trigonal Ta3NbV2C6 (No. 156), neutral vacancy on the carbon sublattice (site 4 of 6), supercell size: 48 atoms, reference: pure elements | DFT-r2SCAN (remark: doubtful) | formation energy 0.36 eV
BaCaGa2Si2 (P63/mmc), neutral Si vacancy, 36-atom cell, from the pure elements | DFT-PBEsol | formation energy 1.62 eV
trigonal SrSnP2O8 (No. 147), neutral vacancy on the oxygen sublattice (2-fold site), supercell size: 36 atoms, reference: pure elements | r²SCAN+D3(BJ)-ATM | formation energy 4.16 eV
WV3Se8, neutral vacancy on the vanadium sublattice (site 3 of 3) in a sheet, supercell size: 36 atoms, reference: pure elements | DFT-r2SCAN (remark: doubtful: it includes the strain energy of another functional's geometry) | formation energy 5.24 eV
trigonal W5AlN6 (No. 156), neutral vacancy on the aluminum sublattice, supercell size: 48 atoms, reference: pure elements | DFT-PBEsol | formation energy 4.60 eV
tetragonal SrVNiAs2 (No. 119), neutral vacancy on the nickel sublattice, supercell size: 25 atoms, reference: pure elements | PET-OMat-S (machine-learned potential) | formation energy 1.25 eV
monoclinic Ga6Al2As3Sb5 (No. 6), neutral vacancy on the gallium sublattice (site 2 of 6), supercell size: 32 atoms, reference: pure elements | DFT-HSE06 (remark: doubtful: it includes the strain energy of another functional's geometry) | formation energy 3.02 eV
monoclinic In2Ga3Al3N8 (No. 8), neutral vacancy on the nitrogen sublattice (site 4 of 8), supercell size: 32 atoms, reference: pure elements | DFT-PBEsol | formation energy 5.32 eV
orthorhombic MgSn3Zn2O6 (No. 25), neutral interstitial magnesium, supercell size: 24 atoms, reference: pure elements | rev-vdW-DF2 | formation energy -0.53 eV
Sb4SeTe5 (Imm2), neutral Te-on-Sb antisite (site 4 of 4), 30-atom cell, from the pure elements | SevenNet-l3i5 (machine-learned potential) | formation energy -0.19 eV
TiTaAl2 (P4/mmm), neutral Ta vacancy, 32-atom cell, from the pure elements | DFT-r2SCAN | formation energy 1.48 eV
trigonal TiSnSSe3 (No. 156), neutral vacancy on the tin sublattice (next to 6 Se), supercell size: 36 atoms, reference: pure elements | r²SCAN+D3(BJ) | formation energy 4.61 eV
cubic Ca2AuGa (No. 225), neutral helium interstitial, supercell size: 32 atoms, reference: pure elements | N12 (remark: doubtful: it includes the strain energy of another functional's geometry) | formation energy 1.67 eV
trigonal Hf2SnS4Se2 (No. 156), neutral vacancy on the sulfur sublattice (site 3 of 4), supercell size: 36 atoms, reference: pure elements | r²SCAN+D3(BJ) | formation energy 2.03 eV
monoclinic Sr2InTaO6 (No. 12), neutral lithium interstitial, supercell size: 30 atoms, reference: pure elements | PET-OMat-S (machine-learned potential) | formation energy 0.85 eV
CuPt-ordered InGaSb2, neutral interstitial antimony, supercell size: 28 atoms, reference: pure elements | DFT-PBEsol | formation energy 2.13 eV
cubic AuCu7 (No. 225), neutral vacancy on the gold sublattice, Cu-rich environment, 32 atoms per supercell | optB86b-vdW (remark: doubtful: it includes the strain energy of another functional's geometry) | formation energy 1.22 eV
rhombohedral Na3LuCl6 (No. 146), neutral vacancy on the sodium sublattice (site 2 of 3), supercell size: 30 atoms, reference: pure elements | SevenNet-0 (machine-learned potential) | formation energy 2.96 eV
monoclinic Sc3In3Ga2N8 (No. 8), neutral indium-on-gallium antisite defect (5-fold site), supercell size: 48 atoms, reference: pure elements | DFT-r2SCAN | formation energy 0.34 eV
La2AgIr3Ge4 (C222), neutral La interstitial, 30-atom cell, from the pure elements | DFT-r2SCAN | formation energy 3.93 eV
trigonal Ca3AuAl3Ge2 (No. 157), neutral vacancy on the aluminum sublattice, supercell size: 27 atoms, reference: pure elements | PET-MAD-S 1.6 (machine-learned potential) | formation energy 1.11 eV
Pd2AuZn3 (P4/mmm), neutral Pd-on-Au antisite, 24-atom cell, from the pure elements | r²SCAN+SOC (remark: doubtful: it includes the strain energy of another functional's geometry) | formation energy -0.73 eV
monoclinic Ga5As3Sb2 (No. 8), neutral vacancy on the gallium sublattice (next to 4 As), supercell size: 30 atoms, reference: pure elements | DFT-HSE06 (remark: doubtful: it includes the strain energy of another functional's geometry) | formation energy 3.98 eV
Ga6Al2N5As3 (P1), neutral H interstitial, 32-atom cell, from the pure elements | DFT-HSE06 (remark: doubtful: it includes the strain energy of another functional's geometry) | formation energy 0.66 eV